We ran rev-vdW-DF2 on the dissociation of adsorbed CHNH into adsorbed CNH and H on Ru(101̄5) (remark: this method missed its lab check) and found that its reaction barrier measured from the adsorbed reactant is 0.14 eV.
We ran optB88-vdW//rev-vdW-DF2 on the reaction CN* → C* + N* on Ir(111) precovered with 7.8 CH per nm² (surface cell area 1.03 nm²) (remark: the same calculation in rev-vdW-DF2 missed its lab check on clean surfaces' barriers; the barrier may be too high, as the path starts above the reactants' lowest state) and found that its reaction barrier measured from the adsorbed reactant is 3.23 eV, its reverse activation energy relative to the separately adsorbed products is 1.85 eV and its ΔETS relative to the clean surface (gas-phase reference for both) is 1.41 eV.
When the reaction CH3CH2CH2CH* → CH3CH2CH2C* + H* on Rh(211) is calculated with r2SCAN+rVV10//rev-vdW-DF2 (remark: the same calculation in rev-vdW-DF2 missed its lab check; the slab's lower magnetic state isn't used), the reaction barrier measured from the adsorbed reactant is 0.15 eV.
We ran r2SCAN+rVV10//rev-vdW-DF2 on MoO₂(acac)* → MoO₂* + acac* on Mo(321) (acac: acetylacetonate) (remark: the same calculation in rev-vdW-DF2 missed its lab check; a lower path, on which other bonds change too, may exist; a much lower path may exist) and found that its reaction barrier measured from the adsorbed reactant is 2.08 eV.